Calculated properties

a-In-Ga-O (cation ratio In:Ga = 2:1), O atom (bonded to 4 In; 2.99 Å from the defect) at interstitial H (charge -1; as H on metal; nearest metals Ga at 1.6 Å, In at 2.1 Å, In at 2.6 Å, In at 3.2 Å and In at 3.5 Å) by HSE06 on r2SCAN geometries (remark: such values missed their lab check; a learned potential made the glass; usually not the lowest form at this charge) => C_Q(¹⁷O) -2.30 MHz